When Cd$_2$Si$_2$Bi$_3$Sb [C2, monoclinic] is calculated with PBEsol, the bulk modulus is 40 GPa. We ran HSE06 on the calcium silver antimonide CaAg$_4$Sb$_2$ [R$\bar{3}$m, rhombohedral] and found that its bulk modulus is 55 GPa. When Li$_2$MgBr$_3$Cl [Amm2, orthorhombic] is calculated with PET-OMat-S (machine-learned potential), the bulk modulus is 21 GPa. We ran PBEsol on the Cu-In compound Cu$_7$In [Fm$\bar{3}$m, cubic] and found that its bulk modulus is 147 GPa. When Cd6Te5Se [P31m] is calculated with PBEsol, the bulk modulus is 43 GPa. When the beryllium copper bromide BeCu$_2$Br$_4$ [I$\bar{4}$2m, tetragonal] is calculated with PBEsol, the bulk modulus is 30 GPa. We ran r²SCAN on the Au-Cu-In compound Au$_4$CuIn [P3m1, trigonal] and found that its bulk modulus is 126 GPa. When the cesium magnesium arsenide CsMgAs [P4/nmm, tetragonal] is calculated with PBEsol, the bulk modulus is 21 GPa. We ran r²SCAN on the V-Al-Zn compound V$_2$Al$_3$Zn$_3$ [C222, orthorhombic] (remark: doubtful) and found that its bulk modulus is 118 GPa. When the Zr-V-Al compound ZrVAl$_2$ [P4/mmm, tetragonal] is calculated with HSE06, the bulk modulus is 128 GPa. When WMo8 [I4/mmm] is calculated with EAM (force field), the bulk modulus is 274 GPa. When MgCdHg2Te4 [P-42m] is calculated with MACE-MPA-0 (machine-learned potential), the bulk modulus is 35 GPa. We ran HSE06+D3(BJ) on AlB$_2$N$_2$P [P3m1, trigonal] and found that its bulk modulus is 101 GPa. We ran MACE-MPA-0 (machine-learned potential) on CdHgSeTe [Pm, monoclinic] and found that its bulk modulus is 36 GPa. We ran PET-OMat-S (machine-learned potential) on Au2GeSSe2 [Cmc21] (remark: doubtful: it relaxed to a cell whose proportions differ from the given one's by over 8%) and found that its bulk modulus is 6 GPa. When K$_2$ZrF$_6$ (potassium hexafluorozirconate) [P$\bar{3}$1m, trigonal] is calculated with SevenNet-l3i5 (machine-learned potential), the bulk modulus is 30 GPa.